First-principles data

hydroxylated anatase TiO2(001) surface (4.7 terminal OH/nm²), surface Ti atom (bonded to 5 O, and to S of the adsorbate; 1.6 Å below the adsorbate-free surface's top heavy atom) beside intact adsorbed HexSH, surface coverage 0.78 nm⁻²; PBEsol ΔSCF on r²SCAN+rVV10 geometries (remark: its lab check passed, but had no case like this; the real surface's full reconstruction is left out; its calibration, in a metal, may not carry over; less sure for a transition metal in a compound); core-level Ti 2p3/2 binding energy (from the vacuum level of the adsorbate-free surface, calibrated to one measured line) 462.89 eV